Simulation summary

reaction Cu(CH3N(CH2)CH2CH(CH3)O)* → Cu* + CH3N(CH2)CH2CH(CH3)O* on Al/Cu-terminated θ-CuAl2(101) by harmonic transition-state theory on optB88-vdW//rev-vdW-DF2 (remark: the same calculation in rev-vdW-DF2 missed its lab check on barriers; the surface itself rearranges; an earlier saddle may be higher) -> 200 °C forward rate constant, log10(k/s⁻¹) 6.2, 300 °C forward rate constant, log10(k/s⁻¹) 7.3, 400 °C forward rate constant, log10(k/s⁻¹) 8.1, log10 k_b (s⁻¹ per site, unit coverages) at 300 °C 7.9
a-In-Ga-O (cation ratio In:Ga = 1:5), O atom (bonded to 1 In and 2 Ga; 3.80 Å from the defect) at interstitial H (charge +1; as a hydroxyl; nearest metals Ga at 2.5 Å, Ga at 2.6 Å, In at 2.8 Å, Ga at 2.8 Å and Ga at 2.8 Å) by r2SCAN (remark: not checked against measurements; a learned potential made the glass; includes a lasting rearrangement of the glass; without the cell's charged background, about 0.2 eV higher per unit of positive charge; with the core hole its sign may differ) -> initial-state ΔBE(O 1s) vs. the O mean in the defect-free film 0.05 eV, O 1s BE shift (initial state only, same atom, defective minus pristine) 0.06 eV
a-Ga-Zn-O (cation ratio Ga:Zn = 5:1), Ga atom (bonded to 5 O; to 4 O without the defect; 2.56 Å from the defect) at interstitial H (charge +1; as a hydroxyl; nearest metals Ga at 2.5 Å, Ga at 2.6 Å, Ga at 2.6 Å, Ga at 2.7 Å and Ga at 3.3 Å) by r2SCAN (remark: not checked against measurements; a learned potential made the glass; includes a lasting rearrangement of the glass; without the cell's charged background, about 0.2 eV higher per unit of positive charge; with the core hole its sign may differ) -> initial-state ΔBE(Ga 1s) vs. the Ga mean in the defect-free film -0.64 eV, Ga 1s BE shift (initial state only, same atom, defective minus pristine) -0.50 eV
amorphous In-Zn oxide (In:Zn = 1:5), Zn atom (bonded to 4 O at 1.95 to 2.03 Å), defect-free, quenched sample 6 by r²SCAN with semicore states (remark: such values missed their lab check; a learned potential made the glass) -> zinc-67 quadrupolar coupling C_Q 14.3 MHz
Si3H8* dissociation to SiH3SiHSiH3* + H* on the (10-12) face of Si-terminated NbSi2 carrying 7.8 CH3 per nm², cell cross-section 1.53 nm^2 by r²SCAN+rVV10//rev-vdW-DF2 (remark: the same calculation in rev-vdW-DF2 missed its lab check on clean surfaces' barriers; the barrier may be too high, as the path starts above the reactants' lowest state; the surface itself rearranges; the layer rearranges into a higher form than its reference, and a lower one may exist; may include a further rebuilding of the surface; it binds differently on the clean surface) -> transition-state energy relative to that on the clean surface, both referenced to the gas phase 2.58 eV
W-doped Σ9 (114)[1-10] symmetric tilt grain boundary of fcc Ir, solute concentration at the boundary of 1 atom/1.25 nm² by PBEsol (remark: the same calculation in r2SCAN missed its lab check) -> impurity segregation energy from substitutional solution in bulk iridium, energetically most favourable site (negative if bound) -0.46 eV
loss of H⁺ from the neutral complex [Sn(H2PO4)(OH)3(H2O)2] to give [Sn(HPO4)(OH)3(H2O)2]⁻ in water, ligand, in any protonation state: phosphate by LC-ωPBE-D3(BJ)/SMD//B3LYP-D4 with no outer waters and a literature proton hydration energy (remark: the same calculation in ωB97M-V/SMD missed its lab check; the method's mean absolute error on like measurements is 4.1 log units) -> ionisation constant pKa at 25 °C 2.7
amorphous InGaZnO_x (In/Ga/Zn molar ratio 5/1/6), O atom (neighbours Zn at 1.90 Å (which has 3 O), Zn at 1.97 Å (4 O), Zn at 2.04 Å (5 O), In at 2.48 Å (5 O); 2.96 Å from the defect) at interstitial H (charge -1; as H on metal; nearest metals Zn at 1.7 Å, In at 1.9 Å, Zn at 2.2 Å, Zn at 3.3 Å and Zn at 3.3 Å) by LAK ΔSCF on r²SCAN geometries (remark: not checked against measurements; a learned potential made the glass; usually not the lowest form at this charge; without the cell's charged background, about 0.2 eV higher per unit of positive charge) -> E_B(O 1s) − ⟨E_B(O 1s, defect-free film)⟩ -0.23 eV